First-principles data

Task: estimate the optB86b-vdW result for Ca substituting for In in delafossite CuInO2 (space group R-3m) (1 in 7) (remark: doubtful: it includes the strain energy of another functional's geometry).
Answer: ΔE_sub -2.61 eV

Q: What does r2SCAN give for Al-site Fe in tetragonal Pt2CuAl (space group #123) (1/8 substitution)?
A: The ΔE_sub is 1.87 eV.

Q: What does r2SCAN give for Ni-site Al in tetragonal MgNiSi (space group #129) (1/8 substitution) (remark: doubtful)?
A: The ΔE_sub is 0.79 eV.

Task: estimate the PBEsol result for Cu substituting for Ca (site 2 of 2) in Ca2ScAgTe4 (space group P2/m) (1 in 8).
Answer: ΔE_sub 3.72 eV

Task: estimate the r2SCAN result for Mg-site Y in tetragonal Mg2CdZn2O5 (space group #119) (1/10 substitution).
Answer: ΔE_sub -1.25 eV

Q: What does r2SCAN give for Hf-site Mo (3-fold site) in orthorhombic Hf5Co2Sb (space group #69) (1/20 substitution)?
A: The ΔE_sub is 1.25 eV.

Task: estimate the AM05 result for Cu-site W in 2H delafossite YCuO2 (1/8 substitution) (remark: doubtful: it includes the strain energy of another functional's geometry).
Answer: ΔE_sub 3.92 eV

Q: What does PBEsol give for Mn-site Cu in orthorhombic MnFeCo3Ni3 (space group #47) (1/4 substitution) (remark: doubtful: it relaxed to a cell whose proportions differ from the given one's by over 8%)?
A: The ΔE_sub is 0.50 eV.

Q: What does PBEsol give for Pt-site Al in half-Heusler YbPtBi (1/16 substitution) (remark: doubtful)?
A: The ΔE_sub is 1.35 eV.

Q: What does PET-MAD-S 1.6 (machine-learned potential) give for Ta substituting for W in VWCr2 (space group P4/mmm) (1 in 8)?
A: The ΔE_sub is 0.06 eV.

Task: estimate the PBEsol result for Sc-site Y in hexagonal delafossite ScCuO2 (1/8 substitution).
Answer: ΔE_sub 0.33 eV

Q: What does HSE06 give for Si-site Al in tetragonal V5RuSi2 (space group #115) (1/8 substitution)?
A: The ΔE_sub is 1.16 eV.